Calculated properties

compound & case & theory & remark & result \\
\hline
a free-standing (100) film of 5 cation layers cut from tetragonal (P42/nmc) ZrO2 & indexed on a 3.6 × 3.6 × 5.2 Å cell, bare & r²SCAN+rVV10 & not checked against measurements & surface stress component parallel to the 5.20 Å lattice vector (positive = tensile) -0.22 N/m; in-plane surface stress normal to the 5.20 Å lattice vector (positive = tensile) 6.49 N/m; shear surface stress abs(f12) (axis 1 along the 5.20 Å lattice vector) 0.03 N/m \\
a-HfO2 with a surface OH coverage of 6.7 per nm² & reaction C3H9OSi* + H2O → C3H10OSi + OH* at a full inhibitor layer of hexamethyldisilazane (bound by SiMe3(NHSiMe3) + H* → SiC3H9* + SiC3H11N; 2.5 per nm²), lateral cell area: 1.19 nm² & r²SCAN+rVV10 & one patch of a glass that a learned potential made & length of the O-Hf bond created by the reaction, measured in the product 1.95 Å \\
GeH4/H/Si0.5Ge0.5(100)-(2×1) with 1 ML H, i.e. one H per surface dimer atom & molecularly adsorbed at 0.82 per nm² & r²SCAN+rVV10 & one random arrangement of the alloy & sum of the net atomic Bader charges over the adsorbate -0.01 e; adsorption-induced change in vacuum level, ΔE_vac -0.02 eV \\
silicon-rich hydrogenated amorphous silicon nitride (SiN:H) with 13% H (modelled as Si52N56H16) & reaction Si-Si + HF → Si-F + H-Si of one molecule with one Si-Si bond, at one 2.56 Å bond picked for a low transition state, with the attacked Si bonded to 1 H, 2 N and 1 Si, and the leaving Si to 1 N and 3 Si at angles of 89°, 118° and 126° to the bond, before the molecule comes & r²SCAN+rVV10 & the glass is a bond-switching model & net atomic charge on the attacked Si (Bader) 2.15 e; net atomic charge of the leaving Si from Bader analysis 0.91 e \\
monolayer MoS2, with one top S in 16 missing & etch step Cl2(g) → Cl (held as an anion, near the surface but with no covalent bond to it) + Cl (on 3 Mo) (Cl2 breaking its Cl-Cl bond), periodic slab with a lateral area of 1.40 nm² & r²SCAN+rVV10 & not checked against measurements; no saddle was found & Ea from the start of the path 0.00 eV \\
MgCp2 adsorbed on hydroxylated bixbyite Y2O3(111), with 3.1 bridging OH per nm² & molecularly adsorbed at 0.52 per nm² & rev-vdW-DF2//r²SCAN+rVV10 & not checked against measurements; partly dissociated, with a bond stretched by over 18% & adsorption energy, negative when adsorption is favourable -1.57 eV \\
fluorine substituting for oxygen in amorphous indium gallium zinc oxide (In:Ga:Zn = 2:1:1) & where the host O had bonds of 1.98 Å to Zn and 2.07, 2.15 and 2.28 Å to In, Fermi level at the bottom of the conduction band, with respect to 1/2 F2 and 1/2 O2 & HSE06 (relaxed in HSE06) & a learned potential made the glass; not checked against measurements; one site in one model & E^f (q = +1) -1.22 eV; E^f (q = -1) -0.28 eV \\
pair of neutral H and Os atoms in vacuum & zero of energy at infinitely separated atoms, lowest electronic state obtained & scalar-relativistic MP2 & not checked against measurements; lacks spin-orbit coupling, which matters here & interaction energy ΔE_int at 0.45 Å 178.8 eV; interaction energy ΔE_int at 0.5 Å 130.7 eV; interaction energy ΔE_int at 0.6 Å 71.90 eV; interaction energy ΔE_int at 0.7 Å 40.48 eV; interaction energy ΔE_int at 0.8 Å 22.75 eV; interaction energy ΔE_int at 0.9 Å 12.27 eV \\
pair of neutral P and Ge atoms in vacuum & zero of energy at infinitely separated atoms, lowest electronic state obtained & scalar-relativistic LDA & not checked against measurements & interaction energy ΔE_int at 1.1 Å 45.47 eV; interaction energy ΔE_int at 1.2 Å 28.52 eV; interaction energy ΔE_int at 1.3 Å 16.85 eV; interaction energy ΔE_int at 1.4 Å 8.842 eV; interaction energy ΔE_int at 1.5 Å 3.469 eV; interaction energy ΔE_int at 1.6 Å -0.028 eV \\
N4Si3 & N PKA, β-Si3N4 structure, PKA off the threefold axes with 3 Si neighbors, 182-atom supercell, 0 K, recoil direction ~3° from [11-20] and 60° from the direction to a bonded neighbor, impact parameter 1.4 Å with the N atom 2.5 Å ahead & r²SCAN molecular dynamics & not checked against measurements; from the kinematics of one head-on collision with a free atom & threshold H ion energy for any lasting displacement damage 94.6 eV; threshold He ion energy for any lasting displacement damage 34.3 eV; threshold B ion energy for any lasting displacement damage 24.1 eV; threshold F ion energy for any lasting displacement damage 24.3 eV; threshold Ar ion energy for any lasting displacement damage 30.8 eV; threshold As ion energy for any lasting displacement damage 44.6 eV \\
gas-phase reaction CH3NHCHCH2 → CH2CHNH + CH3 & - & PBE0-D3(BJ) & - & ΔH_298K of reaction 294.7 kJ/mol; ΔS_reaction (T = 298 K, P = 1 bar) 157 J/(mol K) \\
gas-phase reaction Al(OtBu)3 → Al(OH)(OtBu)2 + Me2C=CH2 & - & r²SCAN-D4//PBE0-D3(BJ) & not checked against measurements & HTS − H_reactants at 298 K, single step 226.4 kJ/mol \\
gas-phase dissociation InMe2(hfac)⁺ → InMe2⁺ + hfac & hfac: hexafluoroacetylacetonato & ωB97M-V//ωB97X-D3(BJ) & not checked against measurements & fragmentation energy at 0 K 1.40 eV \\
interstitial H in amorphous In-Ga-Zn oxide (In:Ga:Zn = 5:1:3) & mean over sites & HSE06 + transition-state theory with r²SCAN prefactors & a learned potential made the glass; not checked against measurements; only 4 of 24 sites gave a value; in r2SCAN it would probably ionise first at some sites; a larger cell would probably lower r2SCAN's barrier at most sites & log10(k/s⁻¹) for the lowest-barrier M–H → hydroxyl conversion at 100 °C, q = -1 1.4; log10(k/s⁻¹) for the lowest-barrier M–H → hydroxyl conversion at 250 °C, q = -1 4.7; log10(k/s⁻¹) for the lowest-barrier M–H → hydroxyl conversion at 400 °C, q = -1 6.6 \\
pair of neutral Cs and Au atoms in vacuum & zero of energy at infinitely separated atoms, lowest electronic state obtained & scalar-relativistic PBE0 & not checked against measurements & interaction energy ΔE_int at 0.4 Å 9102.2 eV; interaction energy ΔE_int at 0.45 Å 6371.9 eV; interaction energy ΔE_int at 0.5 Å 4618.1 eV; interaction energy ΔE_int at 0.6 Å 2581.3 eV; interaction energy ΔE_int at 0.7 Å 1495.3 eV; interaction energy ΔE_int at 0.8 Å 905.8 eV \\
the reaction Mo((CH3)3CN)2(N(CH3)2)2* → Mo((CH3)3CN)2(CH3NCH2)(N(CH3)2)* + H* on Mo(110) precovered with 9.1 O per nm² & 1.75 nm² cell & optB88-vdW//rev-vdW-DF2 & the same calculation in rev-vdW-DF2 missed its lab check on clean surfaces' barriers; the layer rearranges into a higher form than its reference, and a lower one may exist; the barrier may be too high, as the path starts above the reactants' lowest state & activation barrier relative to the adsorbed reactant 0.58 eV \\